Calculated properties

1. IrNi4Ag3 (P3m1): PBEsol+DMFT maximum long-time d-shell magnetic moment in the paramagnetic phase 0.399 Bohr magnetons, max. d-shell μ_inst 1.053 Bohr magnetons, ratio of the quasiparticle effective mass to the band mass 2.261